## Ag3InCu2Sn2 (No. 38), on the lattice of Ag3AuCu2Sn2
HSE06 results
remark: doubtful: differences from other cells or methods may come from unequal k-meshes, smearings or other settings
density of states within about 0.2 eV of the Fermi energy: 0.250 states/eV per atom

## K2PF5 (No. 107)
r2SCAN results
electron effective mass m*: 1.05 m_e